## rhombohedral Mn<sub>4</sub>Fe<sub>3</sub>Al [R-3m], double counting: fixed, bands: r2scan, kelvin: 600
r²SCAN+DMFT at 600 K with a fixed double counting results
resistivity's change with a tenth of the assumed scattering rate: 5 %
paramagnet's power factor at 600 K by DMFT: 0.0 μW/(cm K²)
paramagnet's electronic thermal conductivity at 600 K by DMFT: 12.8 W/(m K)

## TmMn6Si6 [P6/mmm]
r²SCAN+DMFT at 600 K with a fixed double counting results
resistivity's change with a tenth of the assumed scattering rate: 16 %
paramagnet's electronic thermal conductivity at 600 K by DMFT: 12.8 W/(m K)

## BCo3GdZn [P6/mmm, No. 191]
r²SCAN+DMFT at 600 K with a fixed double counting results
resistivity's change with a tenth of the assumed scattering rate: 77 %

## orthorhombic Nd<sub>2</sub>CoN<sub>3</sub> [Immm]
r²SCAN+DMFT at 600 K with a fixed double counting results
resistivity's change with a tenth of the assumed scattering rate: 40 %
paramagnet's power factor at 600 K by DMFT: 5.7 μW/(cm K²)
paramagnet's electronic thermal conductivity at 600 K by DMFT: 5.0 W/(m K)

## Fe2CoB2 [P4/mbm], j: 1.05, double counting: fixed, bands: r2scan, kelvin: 600
r²SCAN+DMFT at 600 K with J = 1.05 eV and a fixed double counting results
resistivity's change with a tenth of the assumed scattering rate: 10 %
paramagnet's electronic thermal conductivity at 600 K by DMFT: 12.9 W/(m K)

## half-Heusler MnNiSb [F-43m]
r²SCAN+DMFT at 600 K with a fixed double counting results
resistivity's change with a tenth of the assumed scattering rate: 3 %
paramagnet's power factor at 600 K by DMFT: 1.2 μW/(cm K²)
paramagnet's electronic thermal conductivity at 600 K by DMFT: 7.7 W/(m K)

## tau-Co<sub>20</sub>Al<sub>3</sub>B<sub>6</sub>
r²SCAN+DMFT at 600 K with a fixed double counting results
resistivity's change with a tenth of the assumed scattering rate: 36 %
paramagnet's electronic thermal conductivity at 600 K by DMFT: 14.6 W/(m K)

## Fe5Ga7Nd [Imm2, No. 44]
r²SCAN+DMFT at 600 K with a fixed double counting results
resistivity's change with a tenth of the assumed scattering rate: 6 %
paramagnet's power factor at 600 K by DMFT: 0.4 μW/(cm K²)
paramagnet's electronic thermal conductivity at 600 K by DMFT: 9.4 W/(m K)

## rhombohedral Lu<sub>3</sub>Fe<sub>7</sub>Co<sub>2</sub> [R-3m]
r²SCAN+DMFT at 600 K with a fixed double counting results
resistivity's change with a tenth of the assumed scattering rate: 10 %
paramagnet's electronic thermal conductivity at 600 K by DMFT: 13.5 W/(m K)

## tetragonal Fe<sub>8</sub>Ni [I4/mmm]
r²SCAN+DMFT at 600 K with a fixed double counting results
resistivity's change with a tenth of the assumed scattering rate: 10 %
paramagnet's power factor at 600 K by DMFT: 0.0 μW/(cm K²)
paramagnet's electronic thermal conductivity at 600 K by DMFT: 20.2 W/(m K)

## monoclinic CrCo<sub>3</sub>As<sub>4</sub> [Pm]
r²SCAN+DMFT at 600 K with a fixed double counting results
resistivity's change with a tenth of the assumed scattering rate: 20 %
paramagnet's power factor at 600 K by DMFT: 0.8 μW/(cm K²)
paramagnet's electronic thermal conductivity at 600 K by DMFT: 11.0 W/(m K)

## orthorhombic Sc<sub>3</sub>FeC<sub>4</sub> [Immm]
r²SCAN+DMFT at 600 K with a fixed double counting results
resistivity's change with a tenth of the assumed scattering rate: 83 %

## tetragonal MnCo<sub>2</sub>Ga<sub>3</sub> [P4/mmm]
r²SCAN+DMFT at 600 K with a fixed double counting results
resistivity's change with a tenth of the assumed scattering rate: 14 %
paramagnet's power factor at 600 K by DMFT: 0.0 μW/(cm K²)
paramagnet's electronic thermal conductivity at 600 K by DMFT: 10.3 W/(m K)

## cubic NbV<sub>2</sub>O<sub>7</sub> [Pa-3]
r²SCAN+DMFT at 600 K results
resistivity's change with a tenth of the assumed scattering rate: 65 %

## trigonal Fe<sub>5</sub>Sn [P-3m1]
r²SCAN+DMFT at 600 K with a fixed double counting results
resistivity's change with a tenth of the assumed scattering rate: 4 %
paramagnet's power factor at 600 K by DMFT: 0.0 μW/(cm K²)
paramagnet's electronic thermal conductivity at 600 K by DMFT: 10.5 W/(m K)

## MoFe<sub>2</sub> Laves phase [P6<sub>3</sub>/mmc]
r²SCAN+DMFT at 600 K with a fixed double counting results
resistivity's change with a tenth of the assumed scattering rate: 32 %
paramagnet's electronic thermal conductivity at 600 K by DMFT: 21.1 W/(m K)